gas-phase dissociative ionization e⁻ + MgH(tBu) → Mg(tBu) + H⁺ + 2 e⁻; r²SCAN-D4//ωB97X-D3(BJ) (remark: not checked against measurements); thermochemical threshold energy at 0 K 16.31 eV
low-density a-InGaZnO4 (ρ = 5.53 g/cm³), O atom (bonded to 3 Ga; 2.67 Å from the defect) at an O vacancy holding two H (charge 0; as two H on metals; the missing O was bonded to 1 In and 2 Ga; nearest metals Ga at 1.6 Å, In at 2.2 Å, Ga at 2.5 Å, Zn at 2.9 Å and Ga at 3.6 Å); r²SCAN (remark: such values missed their lab check; a learned potential made the glass); quadrupole coupling C_Q of ¹⁷O 5.17 MHz; field-gradient asymmetry η 0.22
surface reaction NH3* + Br* ⟶ NH2* + HBr* on the Al/Sc-terminated Al3Sc(111) slab; RPBE//rev-vdW-DF2 (remark: not checked against measurements); reaction energy (each species adsorbed separately) 1.49 eV
amorphous In-Zn-O with In:Zn = 1:5, Zn atom (bonded to 4 O at 1.92 to 2.01 Å), defect-free, quenched sample 1; HSE06 on r²SCAN geometries (remark: such values missed their lab check; a learned potential made the glass); quadrupole coupling C_Q of ⁶⁷Zn 31.3 MHz
Te vacancy (V_Te) in an unsupported 2H-MoTe2 monolayer; rev-vdW-DF2 (remark: such values missed their lab check); transition level above valence band (+1/0) -0.91 eV; transition level below conduction band (+1/0) 2.02 eV; transition level relative to the vacuum level (+1/0) -5.99 eV; transition level above valence band (0/-1) 1.06 eV; transition level below conduction band (0/-1) 0.05 eV; transition level relative to the vacuum level (0/-1) -4.02 eV
single Mo adatom on monolayer MoS2 under 3% of biaxial tension; HSE06+D3(BJ)//r²SCAN+rVV10 (remark: the same calculation in r2SCAN+rVV10 missed its lab check on metal adatoms); adsorption energy from the free atom (negative if bound) -3.267 eV
gaseous FeCp(SiH3)(CO)2; ωB97M-V//PBE0-D3(BJ); ground-state spin multiplicity 1
amorphous SiO2 structure of typical density obtained via bond-switching moves, one triplet O2 molecule, at one cell's lowest site, centred 3.02 Å from the nearest atom of the undisturbed glass, closest contact O to O 3.02 Å; PBE0-D3(BJ) on r²SCAN+rVV10 geometries (remark: not checked against measurements; the glass is a bond-switching model; the search can miss sites where the gas takes an electron or reacts); solution energy (from the free gas, negative if bound) -0.21 eV
interstitial H in amorphous In-Ga-Zn oxide (In:Ga:Zn = 1:4:1), 174-atom sample no. 6; HISS (remark: a learned potential made the glass; the activation energy is too high, to judge by measurements); long-range migration barrier from the deepest site (charge +1) 1.56 eV
gaseous Zn(SMe)2⁻, doublet, anion of: bis(methanethiolato)zinc; ωB97X-D3(BJ); zero-point energy 2.105 eV
cleavage of hydrogen from surface-bound Si3H8, with SiH3SiH2SiH2 and H both staying adsorbed, on C54-TiSi2(111) terminated by silicon; optB88-vdW//rev-vdW-DF2 (remark: the same calculation in rev-vdW-DF2 missed its lab check; it probably has a faster way to split); activation barrier from the adsorbed reactant 0.28 eV; energy of the transition state relative to the gas-phase reactant -0.43 eV
transition state for diffusion of F into the stepped Mo(321) surface, 1.8 F atoms/nm², between its most stable site on the surface and that up to 2.15 Å deep; rev-vdW-DF2; largest displacement of a host atom 0.73 Å; strain energy of the host lattice 2.20 eV
(11-20) Si2Ta surface [P6_422], outer planes as cut: Si2/Ta2Si2/TaSi2/Si2 at depths of 0.0/0.1/1.3/2.4 Å; optB88-vdW//rev-vdW-DF2 (remark: not checked against measurements); surface energy 2.07 J/m²
bare Cu(111), reaction [C8H17S]* + Ru(tmm)(CO)3 → [C8H17S]Ru(tmm)(CO)2* + CO (Ru(tmm)(CO)3 = tricarbonyl(trimethylenemethane)ruthenium) at a full inhibitor layer of 1-octanethiol (bound by OctSH → C8H17S* + ½ H2; 6.1 per nm²), 1.48 nm² cell, gas at 10 Pa; transition-state theory on rev-vdW-DF2//r²SCAN+rVV10 (remark: not checked against measurements; from a constrained structure, not a true saddle; with estimated vibrations); log10 of the rate constant of the reaction from the adsorbed state in s⁻¹ (250 °C) -77.8
hydrogen-free silicon oxycarbide glass with 9 atomic percent carbon (simulated as Si42C10O64), one Kr atom, at one cell's bottleneck, in a ring of 6 Si, 1 C and 5 O atoms, centred 1.8 Å from the nearest atom of the undisturbed glass, closest contact Kr to O 2.51 Å, at the transition state; r²SCAN+rVV10 (remark: the glass is a bond-switching model); Bader charge of Kr 0.02 e; largest displacement of an atom of the glass 0.80 Å; strain energy of the glass 1.76 eV
YAG (Al5O12Y3) [Ia-3d], ruthenium on the yttrium site (RuY); HSE (remark: a charge may not be stable; the carriers may be the host's own); lowest stable charge -3 e
electron-impact fragmentation of InH(NH2) gas into the cation In(NH2)⁺ and the atomic anion H⁻; CCSD(T)//ωB97X-D3(BJ) (remark: not checked against measurements); thermochemical threshold energy at 0 K 8.21 eV
wurtzite GaN, manganese on the gallium site (MnGa), charge 0, spin 2, about C3v symmetry, nucleus: Ga with 4 N at 1.95 to 1.96 Å, 3.17 Å from the atom with the most spin, mean of 3 alike; HSE (remark: the isotropic part lacks core polarization); principal ⁶⁹Ga hyperfine value (smallest in size) 5.96 MHz; principal ⁶⁹Ga hyperfine value (middle in size) 5.99 MHz; principal ⁶⁹Ga hyperfine value (largest in size) 7.65 MHz
a bilayer of H-MoSTe (S-Mo-Te from the bottom) on MoSe2 sliding from AbA BcB to AbA CaC stacking, sites lettered from the bottom, anions in capitals, strained to a common lattice; r²SCAN+rVV10 (remark: not checked against measurements); lattice constant 3.325 Å; biaxial strain of the MoSe2 layer 0.69 %; biaxial strain of the H-MoSTe (S-Mo-Te from the bottom) layer -0.73 %; magnitude of the electrostatic potential step across a lone H-MoSTe layer on this lattice 1.536 V; change in the electrostatic potential step (vacuum above minus below) 133.9 mV; switchable 2D polarization (half the magnitude of the change in the vertical dipole per area) 0.593 pC/m
O-site vacancy in amorphous quaternary In–Ga–Zn–O, In:Ga:Zn = 2:1:3; DD-PBE0 (remark: a learned potential made the glass; may be too deep; leaves out levels buried in the valence band; some of its traps are shallow in r2SCAN, and may ionise in a larger cell); standard deviation over sites of the filled Kohn-Sham defect level (charge 0) 0.42 eV
CaTiO3 (perovskite, 8 f.u.) with Nb-for-Ti substitution (×2) and Ca vacancy (×1), lowest arrangement found, stress-free, space group P1, pseudocubic axes a ≤ b ≤ c; r²SCAN+rVV10 (remark: not checked against measurements; includes local shifts around the defects); mean polar displacement of Ti along a 0.014 Å; mean polar displacement of Ti along b 0.053 Å; mean polar displacement of Ti along c 0.091 Å
unmodified Cu2O (111) surface, ordered monolayer of the carboxylic acid C5H10O2 (R-COOH → RCOO* + H*, R = butyl, H* on a surface anion), 3.23 molecules per nm², 1 per cell; r²SCAN+rVV10 on rev-vdW-DF2 geometries (remark: not checked against measurements; a non-stoichiometric surface may be more stable; includes a rearrangement of the surface); reaction energy per molecule (from the uncoated surface and the gas, negative if favourable) -1.93 eV
RhSi [Pnma], silicon self-interstitial (Si_i); r²SCAN (remark: not checked against measurements); effective formation energy (stoichiometric crystal at 300 °C) 2.95 eV
non-crystalline In–Ga–Zn oxide with [In]:[Ga]:[Zn] = 2:1:1, O atom (bonded to 2 In, 1 Ga and 1 Zn; 3.78 Å from the defect) at interstitial H (charge +1; as a hydroxyl; nearest metals Ga at 2.3 Å, Zn at 2.5 Å, In at 2.7 Å, Ga at 2.7 Å and Zn at 2.8 Å); LAK on r²SCAN geometries (remark: such values missed their lab check; a learned potential made the glass); quadrupole coupling C_Q of ¹⁷O -2.80 MHz
hydroxylated (001) surface of anatase TiO2 with 4.7 terminal OH groups per nm², surface O atom (bonded to Ti, and to Ti of the adsorbate; level with the adsorbate-free surface's top heavy atom) beside the adsorbed product of the step O-Ti(NMe2)3* + H2O → O-Ti(NMe2)2(OH)* + HNMe2 (earlier: Ti(NMe2)4 binds at O-H and loses NMe2 as HNMe2), coverage 0.78 per nm²; r²SCAN+rVV10 (remark: the real surface's full reconstruction is left out; the product may have lower forms); bond length O-Ti 1.74 Å; bond length O-Ti (to the adsorbate) 1.89 Å
gaseous Sr(OH)⁺, singlet, cation of: hydroxostrontium; ωB97X-D3(BJ); harmonic wavenumber (mode 1 of 4 in ascending order) 473 cm-1; harmonic wavenumber (mode 2 of 4 in ascending order) 483 cm-1; harmonic wavenumber (mode 3 of 4 in ascending order) 633 cm-1; harmonic wavenumber (mode 4 of 4 in ascending order) 3965 cm-1
TiN (100), bare, reaction Mo(cht)(CO)3 → Mo(cht)(CO)2* + CO* (Mo(cht)(CO)3 = tricarbonyl(cycloheptatriene)molybdenum) at a full inhibitor layer of acetic acid (bound by AcOH → C2H3O2* + ½ H2; 5.6 per nm²), less one molecule per cell,, 1.78 nm² cell, gas at 10 Pa; transition-state theory on r²SCAN+rVV10 (remark: not checked against measurements; a higher saddle may lie on the way; from a constrained structure, not a true saddle; the product can fall back, so it assumes a further step that takes 1 s; with estimated vibrations); log10 of the net rate per site in s⁻¹, ignoring competing reactions (150 °C) -11.8; log10 of the net rate per site in s⁻¹, ignoring competing reactions (250 °C) -12.5; log10 of the net rate per site in s⁻¹, ignoring competing reactions (350 °C) -12.9
H/Al(111) with 4.8 H atoms nm⁻² adsorbed on the originally clean surface, reaction 1/2 H2(g) → H(surface), 0.83 nm² cell; RPBE//r²SCAN+rVV10 (remark: r2SCAN+rVV10 missed its lab check; a rebuilt layer, which a real surface needn't reach); mean reaction energy (from zero up to this coverage) 0.26 eV; mean reaction energy (from 3.6 per nm² up to this coverage) -0.06 eV
wurtzite Al0.67Sc0.33N doped with 4.17% B on the cation sites, stress-free, one quasi-random Al30Sc16B2N48 cell, uniform polarization reversal through the layered hexagonal structure; r²SCAN+rVV10; volume per cation site (at the transition state) 21.73 Å³; c/a ratio (at the transition state) 1.279; calculated band gap (at the transition state) 2.06 eV
elementary step CH3C(C)C(C)CH3* + * → CH3C(C)C(C)CH2* + H* on Ru(10-11); harmonic transition-state theory on optB88-vdW//rev-vdW-DF2 (remark: the same calculation in rev-vdW-DF2 missed its lab check on barriers); log10 of the forward rate constant in s⁻¹ (200 °C) 3.9; log10 of the forward rate constant in s⁻¹ (300 °C) 5.4; log10 of the forward rate constant in s⁻¹ (400 °C) 6.4; log10 of the backward rate constant in s⁻¹ (300 °C, per site at unit coverages) 6.4
GaAs [F-43m], ordered alloy with Sb on 1 of 4 As sites, neutral Ga4As3Sb cell of symmetry P-43m, in shear on (111) along [11-2], other stresses relaxed; r²SCAN; strain normal to the plane (at 21% shear strain) 0.2 %; strain normal to the plane (at 24.5% shear strain) 0.1 %; strain normal to the plane (at 28% shear strain) 0.0 %; strain normal to the plane (at 31.5% shear strain) -0.3 %; strain normal to the plane (at 35% shear strain) -0.7 %; strain normal to the plane (at 38.5% shear strain) -1.0 %
polar orthorhombic (Pca21) ZrO2 with Si on 6.25% of the cation sites, (001) film at -3% biaxial strain, one quasi-random Zr30Si2O64 cell; r²SCAN (remark: not checked against measurements); mean static permittivity (at fixed strain) 24.4; static permittivity normal to the film (at fixed strain) 28.3; mean optical permittivity 4.97; static permittivity along the long axis a (at fixed strain) 21.0; static permittivity along b (at fixed strain) 24.0; static permittivity along the polar axis c (at fixed strain) 28.3